DFT results

[r2SCAN+U] triclinic Ba1 Ni2 O6 Ti1 [P-1, no. 2]: mean atomic volume = 11.3 A^3/atom
[r2SCAN] orthorhombic N2 O1 Ta2 [Pca2_1, no. 29]: mean atomic volume = 11.4 A^3/atom